Within r2SCAN, RuGe in Pnma, orthorhombic is found to have a mean Bader effective charge Q<sub>B</sub> of Ru of -0.26 e and a mean Bader effective charge Q<sub>B</sub> of Ge of 0.26 e. NiLa<sub>4</sub>Si<sub>3</sub> in Pmm2, orthorhombic was studied in HSE06, where its calculated E<sub>gap</sub> equals 0.00 eV. Within r2SCAN, IrNiCa<sub>2</sub>N<sub>2</sub> in P4<sub>2</sub>/mnm, tetragonal is found to have a shear elastic modulus of 59.6 GPa, a Young's modulus of 154 GPa, a Poisson coefficient of 0.29, a ρ<sub>calc</sub> of 6.37 g/cm3, a K of 107 GPa and a universal elastic anisotropy index of 2.3. Rh<sub>3</sub>Dy<sub>2</sub>Ge<sub>5</sub> in Ibam, orthorhombic was studied in r2SCAN, where its number of electrons in occupied 5d states per Dy atom equals 2.2, its centroid of the occupied Dy 5d PDOS (E<sub>F</sub> = 0) equals -2.85 eV, its number of electrons in occupied 4d states per Rh atom equals 8.4, its centroid of the occupied Rh 4d PDOS (E<sub>F</sub> = 0) equals -3.12 eV, its number of electrons in occupied 4s states per Ge atom equals 1.3 and its centroid of the occupied Ge 4s PDOS (E<sub>F</sub> = 0) equals -9.23 eV. Within r²SCAN+rVV10, C<sub>24</sub>H<sub>16</sub>Cl<sub>2</sub>Cu<sub>2</sub>N<sub>2</sub>O<sub>2</sub> in P-1, triclinic is found to have a mean Bader effective charge Q<sub>B</sub> of N of -1.28 e, a mean Bader effective charge Q<sub>B</sub> of H of 0.07 e, a mean Bader effective charge Q<sub>B</sub> of Cu of 0.66 e, a mean Bader effective charge Q<sub>B</sub> of C of 0.16 e, a mean Bader effective charge Q<sub>B</sub> of O of -1.15 e and a mean Bader effective charge Q<sub>B</sub> of Cl of -0.65 e. Al<sub>2</sub>CuSc<sub>3</sub> in P4/mmm, tetragonal was studied in r2SCAN, where its bulk modulus B equals 86 GPa. Within r2SCAN, AuZnCuF<sub>6</sub> in C2/c, monoclinic is found to have an EFG V<sub>zz</sub> (Cu) of -19.4 ×10²¹ V/m², a copper electric field gradient (EFG) asymmetry parameter of 0.05, an absolute value of the nuclear quadrupole coupling constant of copper of 103 MHz, a highest nuclear quadrupole resonance frequency of copper of 51.6 MHz, an EFG V<sub>zz</sub> (Zn) of 5.18 ×10²¹ V/m² and a zinc electric field gradient (EFG) asymmetry parameter of 0.34. Within r2SCAN, GaTaO<sub>4</sub> (gallium tantalate) in Cmmm, orthorhombic is found to have a hole eff. mass (a direction) of 1.7 mₑ, a hole effective mass along b of 1.9 mₑ and a hole effective mass along the c axis of 1.9 mₑ.